crystal & space group & case & theory & remark & result \\
\hline
polar orthorhombic HfO$_{2}$ & #29 & defect pair of Hf-site Ta and Hf-site La, charge -3, spin 1/2, about C1 symmetry, nucleus: O with 1 Ta at 2.00 Å, 1 Hf at 2.04 Å and 1 La at 2.45 Å, 2.0 Å from the atom with the most spin & HSE06 & the electron may be partly the host's own & ¹⁷O HFC principal value A$_{ii}$ (lowest in magnitude) 4.84 MHz; oxygen-17 hyperfine interaction tensor eigenvalue with the middle absolute value 6.17 MHz; ¹⁷O principal hyperfine coupling constant (largest in magnitude) -14.7 MHz; core-polarization contribution to the ¹⁷O isotropic hyperfine coupling constant 4.14 MHz \\
In-Ga-O in the amorphous phase (In:Ga at. ratio 2:1) & - & O atom (bonded to 3 In; 2.97 Å from the defect) at an O vacancy holding one H (charge -1; as H on metal; the missing O was bonded to 2 In and 1 Ga; nearest metals Ga at 1.5 Å, In at 2.0 Å, In at 2.6 Å, In at 3.2 Å and Ga at 3.2 Å) & r2SCAN & not checked against measurements; a learned potential made the glass; it may ionize in a larger cell; metals trap two of the electrons, and in HSE06 such forms are almost never as stable as charge +1; without the cell's charged background, about 0.2 eV higher per unit of positive charge; with the core hole its sign may differ & initial-state oxygen 1s core-electron binding energy minus its mean value in the film without defects -0.30 eV; initial-state O 1s core-level binding energy shift relative to the same atom in the defect-free structure 0.00 eV \\
short-circuited V/PbZr$_{0.5}$Ti$_{0.5}$O$_{3}$/V heterostructure (tetragonal P4mm film, all layers (001)-oriented) & - & 16 cation planes thick, ending in (Zr,Ti)O2 below and PbO above, ordered alloy, bcc V strained to fit the film, single domain, at the top electrode & r²SCAN+rVV10 & this method missed its lab check; the electrode is strained by up to 5.3%; a band edge is near the Fermi level in r2SCAN+rVV10, so carriers may spill into the film; an interface reacted; carriers spilled into the film in r2SCAN+rVV10, so barriers and fields reflect a pinned band edge, not the interface; includes any change in the interface's bonding & electron barrier with polarization pointing away from the electrode minus that with it pointing toward the electrode 0.61 eV; effective screening length of the electrodes 0.034 Å \\
β-Si3N4(0001) with 6.0 NH2 and 6.0 NH per nm² & - & reaction N-H* + AlH3(NMe3) → N-AlH2(NMe3)* + H2 (first ligand exchange), 1.50 nm² cell & RPBE//r²SCAN+rVV10 & not checked against measurements & adsorption energy prior to reaction (negative values indicate binding) -0.12 eV; reaction energy from separated reactants to separated products -0.26 eV; reaction energy from isolated reactants to adsorbed products (before desorption) -0.25 eV; energy of desorption of the volatile reaction product -0.01 eV \\
gaseous MoSCl3 & - & name: trichlorosulfidomolybdenum & G0W0@ωB97X-D3(BJ)//ωB97X-D3(BJ) & not checked against measurements & binding energy of occupied level 7 counted down from the HOMO, degenerate levels counted once 12.5 eV; binding energy of occupied level 8 counted down from the HOMO, degenerate levels counted once 13.2 eV; binding energy of occupied level 9 counted down from the HOMO, degenerate levels counted once 13.4 eV; binding energy of occupied level 10 counted down from the HOMO, degenerate levels counted once 13.8 eV; binding energy of occupied level 11 counted down from the HOMO, degenerate levels counted once 14.2 eV; binding energy of occupied level 12 counted down from the HOMO, degenerate levels counted once 21.5 eV \\
amorphous oxide with a metal composition of In:Ga:Zn = 2:3:1 & - & Ga atom (bonded to 4 O; 3.48 Å from the defect) at an O vacancy (charge 0; the missing O was bonded to 1 In and 2 Ga; nearest metals Ga at 1.6 Å, Ga at 1.6 Å, In at 2.3 Å, Ga at 3.5 Å and Ga at 3.8 Å) & LAK on r²SCAN geometries & such values missed their lab check; a learned potential made the glass & ⁷¹Ga quadrupole coupling constant (C_Q) 9.5 MHz \\
hydrogen-terminated GaN(0001) surface & - & reaction SiH2Cl2(g) + H* → SiH2Cl* + HCl(g) (exchange with a surface group; the molecule's Cl atom bonds to the surface group's H atom, and the rest of the molecule stays on the surface) at a surface Ga atom, H adatoms at 0.75 per surface atom, 1.05 nm² cell & RPBE//r²SCAN+rVV10 & not checked against measurements & adsorption energy prior to reaction, negative for binding 0.11 eV; reaction energy from separated reactants to separated products 1.00 eV; reaction energy from separated reactants to adsorbed products, before desorption 0.82 eV; desorption energy of the volatile product 0.18 eV \\
a single Ir adatom on Mo(100) & - & - & RPBE & the same calculation in r2SCAN+rVV10 missed its lab check on barriers; the search for paths was incomplete; a lower site may have been missed; a saddle lies slightly off the traced path; the program warned about an electronic state & adatom migration barrier for hopping in the most favorable direction 1.039 eV; barrier for replacement of a surface-layer atom by the adatom (exchange process) 1.029 eV \\
gaseous Pt(CO)2(PMe3) & - & name: dicarbonyl(trimethylphosphine)platinum & binary-encounter-Bethe (BEB) theory on G0W0 levels//ωB97X-D3(BJ) & not checked against measurements & maximum total electron-impact ionization cross section 27.1 Å²; position of the maximum in the electron ionisation cross-section 74 eV \\
In-Ga-O in the amorphous phase (In:Ga at. ratio 1:2) & - & O atom (neighbours Ga at 1.83 Å (which has 4 O), Ga at 1.89 Å (4 O), Ga at 1.99 Å (5 O); 2.67 Å from the defect) at interstitial H (charge -1; as H on metal; nearest metals In at 1.8 Å, Ga at 1.9 Å, Ga at 2.6 Å, In at 2.7 Å and Ga at 3.2 Å) & HSE06 ΔSCF on r²SCAN geometries & not checked against measurements; a learned potential made the glass; usually not the lowest form at this charge; without the cell's charged background, about 0.2 eV higher per unit of positive charge & core-electron binding energy shift ΔCEBE of O 1s from the O mean in the defect-free film 0.45 eV \\
amorphous InGaZnO4 of low density (5.24 g/cm³) & - & In atom (bonded to 5 O; 3.42 Å from the defect) at interstitial H (charge +1; as a hydroxyl; nearest metals Zn at 2.5 Å, Zn at 2.6 Å, Ga at 3.3 Å, Zn at 3.4 Å and In at 3.4 Å) & r2SCAN & such values missed their lab check, which had only other elements; a learned potential made the glass; includes a lasting rearrangement of the glass & quadrupole coupling constant C_Q of ¹¹⁵In 212 MHz; η (EFG) 0.83 \\
substitutional Rh at a top-layer Co site of the Co/Si-terminated CoSi$_{2}$(110) surface & - & - & rev-vdW-DF2 & - & h_Rh above the clean-surface top atomic plane 0.15 Å; off-site relaxation distance of rhodium 0.15 Å; shortest Rh–Si distance 2.41 Å; Bader charge on Rh -1.14 e; maximum relaxation distance of any host atom 0.15 Å \\